formula	symmetry	case	functional	volume [Å³ per atom]
rhombohedral Ni4AgCoSn2	R3m	-	DFT-PBEsol	13.4
tetragonal Na3Ag2	P4/mmm	pressurized to 4 GPa	DFT (LDA)	19.2